Calculated properties

Calculations on Cr5Co (No. 65) with MEAM (force field) yield a lowest optical phonon frequency at Γ (imaginary shown as negative) of 93.99 cm-1.
Calculations on Ni3In4 (No. 12) with MACE-MPA-0 (machine-learned potential) yield a volume of 19 Å³ per atom.
Calculations on a (11-20) slab of HfZr2SiC4 (No. 156) (8.6 Å thick film) with DFT-HSE06 yield a mean nearest-neighbour (NN) spacing of 2.025 Å, a slab thickness between the outermost nuclei of 7.186 Å and a shortest interatomic distance d_min of 1.792 Å.
Calculations on the (11-20) surface of Ba2CaBiO6 (R-3) (9.2 Å film) with DFT-HSE06 yield a DOS near EF (about ±0.2 eV) of 0.568 states/eV per atom.